Computed values

crystal, symmetry, case, theory, remark, result
Sr-doped rutile TiO2 with 1 Sr replacing Ti and 1 O vacancy per 8 formula units, -, "lowest-energy configuration found, relaxed at zero stress, space group Cm, ideal rutile axes a ≤ b, single domain, clamped, 0 K", PBEsol, the same calculation in r2SCAN+rVV10 missed its lab check; a very soft mode makes the permittivity uncertain along one axis; undoped rutile TiO2 comes out much too soft, average total (electronic + ionic) dielectric constant 29.7; ε_s along a 30.2; static permittivity in the b direction 30.2; ε_c(0) 28.5
aqueous acid–base equilibrium [SeO(OH)2] ⇌ H⁺ + [SeO2(OH)]⁻, -, -, ωB97M-V/C-PCM//B3LYP-D4 with no outer waters and a literature proton hydration energy, the same calculation in ωB97M-V/SMD missed its lab check, acid dissociation exponent at 25 °C 4.1
the transition state of the gas-phase ligand exchange In(CH3)3 + SiH3N(CH3)2 → In(N(CH3)2)(CH3)2 + SiH3CH3, -, singlet path, ωB97X-D3(BJ), -, magnitude of ν_imag 313 1/cm; indium–silicon interatomic distance for the additional bond joining the reactants 3.01 Å; MBO of the extra In–Si bond between the two reactants 0.12; Hirshfeld partial charge summed over the first reactant's atoms 0.09 e
amorphous indium gallium zinc oxide with an atomic ratio of In:Ga:Zn = 1:3:6, -, "Zn atom (with a share of the trapped electrons; neighbours O at 2.03, 2.03 and 2.05 Å; nearest metal Zn at 2.49 Å; 2.82 Å from the defect) at an O vacancy holding one H (charge -1; as H on metal; the missing O was bonded to 1 In and 2 Zn; nearest metals Zn at 1.8 Å, In at 2.1 Å, Zn at 2.8 Å, Zn at 2.8 Å and Zn at 3.0 Å)", LAK on r²SCAN geometries, "such values missed their lab check; a learned potential made the glass; it may ionize in a larger cell; metals trap two of the electrons, and in HSE06 such forms are almost never as stable as charge +1; the sign means little, as η is near 1", QCC C_Q for Zn-67 -12.0 MHz; quadrupole asymmetry parameter η 0.85
single Cr atom on freestanding 1H-MoSe2 monolayer with one Se vacancy in the top Se layer, -, -, rev-vdW-DF2 on r²SCAN+rVV10 geometries, the same calculation in r2SCAN+rVV10 missed its lab check, "E_bind at the most favourable binding site, free-atom reference, positive when bound 2.91 eV; saddle-point energy for permeation relative to the free atom -0.40 eV; relative energy of the deepest site (zero: adatom on pristine sheet) -1.77 eV; energy of the penetration transition state referenced to the adatom on the pristine sheet 0.75 eV"
hexagonal Nb5N6, P63/mcm, r2SCAN lattice parameters and atomic positions, PBEsol + Boltzmann transport with a constant relaxation time, the same calculation in r2SCAN missed its lab check on Hall coefficients for a constant mean free path; a component's sign depends on the scattering that is assumed, "normal Hall coefficient at 295 K (low field along a, negative for n-type conduction) -7.18 ×10⁻¹⁰ m³/C; ordinary Hall coefficient R_0 in the low-field limit (T = 295 K, H ∥ c, negative for electrons) -2.85 ×10⁻¹⁰ m³/C; orientation-averaged normal Hall coefficient at 295 K (low field, negative for n-type conduction) -5.74 ×10⁻¹⁰ m³/C"
pristine W(110), -, "MoCl5 adsorbed on a full inhibitor layer of 1-hexyne (bound by BuCCH → C6H9* + ½ H2; 5.4 per nm²), less one molecule per cell,, lateral cell area 1.48 nm², under 10 Pa of gas", transition-state theory on rev-vdW-DF2//r²SCAN+rVV10, "not checked against measurements; the adsorbed precursor is ionized, so this holds only at about one per cell; with estimated vibrations", "log₁₀ of the equilibrium fractional surface coverage of the undissociated molecule at 400 °C, reactions excluded -6.4"
"(001)-(2×1) surface of Si with a Ge surface layer one atom thick, clean away from the reaction site", -, "reaction H* + H* → H2(g) (recombinative desorption) at neighbouring atoms of two dimers in one row (Ge-H and Ge-H), slab model with a 2.36 nm² lateral cell", rev-vdW-DF2//r²SCAN+rVV10, "r2SCAN+rVV10 missed its lab check on barriers; a state with two lone dangling bonds may have a lower, spin-polarized form", "ΔE‡ (from the start of the path) 1.28 eV; energy barrier of the reverse surface reaction, from adsorbed products 0.66 eV"
brookite TiO2:Ge (4 Ge_Ti in 8 f.u.), -, "one quasirandom arrangement, vanishing stress tensor, sp. gr. P1", r²SCAN+rVV10, not checked against measurements; the brookite cell's phonons weren't tested, "length of the shortest cell axis 5.074 Å; second-largest lattice parameter 5.349 Å; largest of the lattice constants a, b and c 8.992 Å; cell volume per formula unit 30.50 Å3; largest deviation of an atom from its ideal position 0.11 Å"
Cu atom inserted into amorphous Y2O3, -, "q = +1, E_F = E_g/2 above the VBM, average of the lowest-energy sites of all cells", r²SCAN+rVV10 on r²SCAN geometries, not checked against measurements; a learned potential made the glass; the glass settled further in some cells, solution energy relative to bulk Cu 0.16 eV; solution energy relative to a free Cu atom -3.97 eV
amorphous Si3N4 surface with 4.3 NH2 nm⁻² and 4.3 NH nm⁻², -, "reaction N-H* + HfCp(NMe2)3 → N-Hf(C5H5)(NMe2)2* + HNMe2 (HfCp(NMe2)3 = (cyclopentadienyl)tris(dimethylamido)hafnium) at a full inhibitor layer of acetylacetone (enol) (bound by Hacac + NH2* → C5H7O2* + NH3; 3.4 per nm²), less one molecule per cell,, lateral cell area 1.16 nm², under 10 Pa of gas", transition-state theory on rev-vdW-DF2//r²SCAN+rVV10, "not checked against measurements; from a constrained structure, not a true saddle; its edge-sharing tetrahedra may be unusually reactive; one patch of a glass that a learned potential made; the slab has a lower form; with estimated vibrations", "lg(r_net / s⁻¹) per site, competing pathways excluded, T = 150 °C -23.0; lg(r_net / s⁻¹) per site, competing pathways excluded, T = 250 °C -19.4; lg(r_net / s⁻¹) per site, competing pathways excluded, T = 350 °C -17.0"
Si(001) with an overlayer of Si4O5N2, -, "Si atom (bonded to 2 O at 1.63 to 1.64 Å, 1 N at 1.72 Å and 1 Si at 2.34 Å; 4.4 Å from the defect's centre; 0.9 Å into the amorphous Si4O5N2 from the interface) at interstitial H (charge -1; 1.4 Å into the Si from the interface) in a stack", PBEsol ΔSCF on HSE06 geometries, atoms' shifts narrowly missed their lab check; one small model of the interface; the frozen core made Si's shifts 12% too large in test molecules, "ΔE_B(Si 2p) relative to the same atom in the defect-free system -0.27 eV; initial-state term of ΔE_B(Si 2p) relative to the same atom in the defect-free model -0.24 eV; ΔE_B^final(Si 2p), screening term only, vs. the same atom without the defect -0.03 eV"
gas-phase dissociative ionization e⁻ + BCl2(OiPr) → BCl(OiPr) + Cl⁺ + 2 e⁻, -, -, ωB97M-V//ωB97X-D3(BJ), not checked against measurements, thermochemical threshold E_th(0 K) 18.22 eV
amorphous InGaZnO4 generated with a cooling rate of 3 K/ps, -, "In atom (neighbours O at 2.11, 2.12, 2.15, 2.22, 2.24 and 2.42 Å; nearest metal Zn at 2.93 Å; 4.68 Å from the defect) at an O vacancy (charge +1; the missing O was bonded to 1 Ga and 3 Zn; nearest metals Ga at 1.9 Å, Zn at 2.1 Å, Zn at 2.8 Å, Zn at 3.1 Å and Ga at 3.3 Å)", HSE06 on r²SCAN geometries, not checked against measurements; a learned potential made the glass; it may ionize in a larger cell; this method's Ga and In couplings were 30 to 70% too small in two measured radicals; the isotropic part lacks core polarization; this form is never the stable one in HSE06, ¹¹⁵In isotropic hyperfine coupling constant 49.3 MHz; principal hyperfine parameter A_ii of ¹¹⁵In (smallest in magnitude) 48.3 MHz; ¹¹⁵In hyperfine interaction along the principal axis of second-strongest coupling 48.6 MHz; largest-magnitude eigenvalue of the In-115 hyperfine matrix 51.1 MHz
gas-phase reaction BCl2(OtBu) → BCl(OtBu) + Cl, -, -, a collision-limit estimate on ωB97M-V//PBE0-D3(BJ), not checked against measurements, "log10(k∞,max/s⁻¹) at 200 °C -37.8; log10(k∞,max/s⁻¹) at 300 °C -28.2; log10(k∞,max/s⁻¹) at 400 °C -21.4"
amorphous indium gallium zinc oxide with an atomic ratio of In:Ga:Zn = 5:1:3, -, "O atom (bonded to 3 In and 1 Zn; 3.55 Å from the defect) at interstitial H (charge -1; as a hydroxyl; nearest metals Zn at 2.6 Å, In at 2.8 Å, In at 2.9 Å, In at 3.1 Å and In at 3.1 Å)", LAK on r²SCAN geometries, "such values missed their lab check; a learned potential made the glass; metals trap two of the electrons, and in HSE06 such forms are almost never as stable as charge +1; includes a lasting rearrangement of the glass; the sign means little, as η is near 1", electric quadrupole coupling constant C_Q of the O-17 nucleus 2.34 MHz
"wz-AlN with Sc on 33.3% of all cation sites, ordered into alternate cation layers along c", -, "Al32Sc16N48 supercell, cell relaxed to zero stress, no domain walls", r²SCAN+rVV10, -, "d33 14.4 pm/V; d31 -5.6 pm/V; d15 -3.3 pm/V; d33,f with in-plane substrate clamping, along c 8.18 pm/V"
otherwise H-covered 4H-SiC(11-20), -, "band of the Si-H stretch of SiH bonded to three C (the higher in wavenumber of 2 such; 2 modes per cell) at the reacting site after the step SiH4(g) → SiH3* + H* (at two bonded surface atoms (bare Si and bare C)), 1.1 nm² cell", PBEsol, "not checked against measurements; the product may have lower forms; rough, from few k-points", IR intensity per cell summed over both in-plane directions 130 km/mol
cubic NiSi2, Fm-3m, Ti_Si, r2SCAN, not checked against measurements; the real crystal may never be dilute in its defects, "formation energy relative to the most stable Ti site in the extreme Ni-rich limit, where a native defect has zero formation energy 0.00 eV; formation energy relative to the most stable Ti site in the extreme Si-rich limit, where a native defect has zero formation energy 0.55 eV; E_f − E_f,min for Ti sites at mid-range chemical potentials 0.10 eV"
alpha-quartz SiO2, P3221, "H_i–N_O complex, charge -1, spin 1/2, about C1 symmetry, nucleus: H with 1 N at 1.08 Å, part of the defect and with the most spin", DD-PBE0 on HSE06 geometries, this charge is never the stable one, isotropic component of the ¹H hyperfine tensor 6.42 MHz; axial component b of the ¹H hyperfine tensor (with A∥ = a + 2b) 28.2 MHz; atomic spin population (Voronoi partitioning) 0.286 electrons
a shorted capacitor of tetragonal (P4mm) BaTiO3 (001) between Al(001) electrodes, -, "17 cation planes thick, ending in TiO2, fcc Al strained to fit the film, abrupt single-domain model", r²SCAN+rVV10, "not checked against measurements; carriers spilled into the film in r2SCAN+rVV10, so barriers and fields reflect a pinned band edge, not the interface", "E_⊥ in the film (normal to the film plane, negative if opposing P) 0.0 MV/cm"
"free-standing HfO2 slab (parent phase: monoclinic P21/c, orientation: (111), cation layers: 5)", -, "under -1.5% biaxial strain, clean surfaces", r²SCAN on r²SCAN+rVV10 geometries, not checked against measurements, "surface energy γ (mean of both faces, relative to the equally strained crystal) 1.42 J m⁻²; ΔE vs. unstrained bulk m-phase (P21/c) 443.7 meV per cation; energy of the corresponding bulk at the same strain with respect to unstrained monoclinic (P21/c) bulk 25.0 meV per cation; absolute vacuum-level difference between the two surfaces 0.00 eV"
Pca21-phase Hf0.5Zr0.5O2 doped with 3.12% La and 3.12% Ga (cation-site basis) and containing 1.56% compensating O vacancies (O-site basis), -, "zero stress, single Hf15Zr15LaGaO63 SQS, homogeneous polarization switching via the tetragonal phase", r²SCAN+rVV10, not checked against measurements; the tetragonal structure is distorted, polarisation switching barrier 49.1 meV per formula unit; E_reversed − E_initial (dopants fixed in place) 26.4 meV per formula unit; half the switched polarization along c 48.0 μC/cm2
gaseous In(OAc)2, -, name: bis(acetato)indium, binary-encounter-Bethe (BEB) theory on Hartree-Fock orbitals with an ωB97M-V threshold, not checked against measurements, total ionization cross section at an incident electron energy of 10 eV 0.209 Å²; total ionization cross section at an incident electron energy of 12 eV 0.425 Å²; total ionization cross section at an incident electron energy of 15 eV 1.28 Å²; total ionization cross section at an incident electron energy of 20 eV 4.14 Å²; total ionization cross section at an incident electron energy of 30 eV 9.34 Å²; total ionization cross section at an incident electron energy of 50 eV 14.7 Å²
OH⁻-induced splitting of SiH(SiH3)2-GeH3 (SiGe model cluster) at its Si–Ge bond under aqueous conditions, -, "3 added explicit waters, c(etchant) = 1 mol/L, along the associative path", ωB97M-V/SMD//B3LYP-D4, this method missed its lab check; the change with temperature is unreliable; ωB97M-V's barriers for Ge and SiGe are far above those from measured etch rates, Gibbs free energy of activation ΔG‡ at 80 °C for the greatest climb from the reactants or any previously reached minimum 67.1 kJ mol⁻¹; log10 of the reaction rate per bond in 1/s from the Eyring equation at 80 °C with 1 M etchant 2.9
the gas-phase ion-pair formation e⁻ + Hdmap → CH3CH(CH2)OH⁺ (rearranged) + NMe2⁻ + e⁻, -, parent molecule: 1-dimethylamino-2-propanol, r²SCAN-D4//ωB97X-D3(BJ), not checked against measurements, thermochemical threshold E_th(0 K) 8.43 eV
tetragonal Ta5Sb4, I4/m, r2SCAN lattice parameters and atomic positions, r²SCAN + Boltzmann transport with a constant mean free path, this method missed its lab check; a component's sign depends on the scattering that is assumed, "normal Hall coefficient at 295 K (low field along a, negative for n-type conduction) 0.328 ×10⁻¹⁰ m³/C; ordinary Hall coefficient R_0 in the low-field limit (T = 295 K, H ∥ c, negative for electrons) -14.6 ×10⁻¹⁰ m³/C; orientation-averaged normal Hall coefficient at 295 K (low field, negative for n-type conduction) -4.64 ×10⁻¹⁰ m³/C"
oxygen vacancy in amorphous In–Zn–O (In:Zn = 1:3), -, "sample #7, 153 atoms", DD-PBE0, a learned potential made the glass; not checked against measurements, energy separation E_C − E_T for the +2/0 transition between the lowest-energy sites of the two charge states -0.05 eV
missing O atom near the interface of Al2O3 on In0.5Ga0.5As(001) terminated by cations, -, "5.8 Å into the amorphous Al2O3 from interface 2, the lower cation-terminated (001) face of In0.5Ga0.5As against Al2O3, at a site bonded to 3 Al, Fermi level at the VBM of In0.5Ga0.5As, against O2 molecules", HISS, one site in one model; a nearby site is lower; a lower state of another sort isn't counted; not converged with the cell's size; a lower structure may be missing; not checked against measurements, "ΔE_f, charge state +2 5.15 eV"
bare bixbyite In2O3(111), -, "ligand transfer O* + Hacac → O-H* + acac*, which hands acac to a top In atom (originally bonded to 5 O), 1.78 nm² cell", HSE06-D3(BJ)//r²SCAN+rVV10, not checked against measurements, "adsorption energy before reaction (negative if bound) -1.40 eV; reaction energy from the separated reactants to the product -1.83 eV; reaction energy (from the separated reactants to the product, in the surface's lowest form found) -2.15 eV"
zincblende AlP, F-43m, O_P, HSE06, this method missed its lab check, max. stable charge state q 1 e; lowest stable charge state q -1 e
an adatom of H on free-standing monolayer SnO, -, -, rev-vdW-DF2, -, ground-state charge for electron chemical potential at midgap 1 e